Simulation summary

Compound & System & Functional & Maximum C-Sn-O angle [degrees] \\
\hline
gaseous SnMe3(OSiH3)⁺ & doublet, cation of: trimethyl(siloxo)tin & ωB97X-D3(BJ) & 114 \\